ZnTa₄B [P4/mcc, no. 124], compare: mixture by LDA → volume V calculated within the local density approximation (LDA) 14.45 Å^3/atom, E$_{form}$ calculated within the LDA -0.321 eV per atom
TiGeO$_4$ [I4$_1$md], compare: mixture by LDA → volume V calculated within the local density approximation (LDA) 9.64 Å^3/atom, E$_{form}$ calculated within the LDA -2.661 eV per atom
Al$_2$CS [I$\bar{4}$2d], compare: mixture by LDA → volume V calculated within the local density approximation (LDA) 14.84 Å^3/atom, E$_{form}$ calculated within the LDA -0.612 eV per atom
LaPtGe [I4$_1$md], compare: elements by LDA → volume V calculated within the local density approximation (LDA) 21.91 Å^3/atom, E$_{form}$ calculated within the LDA -1.091 eV per atom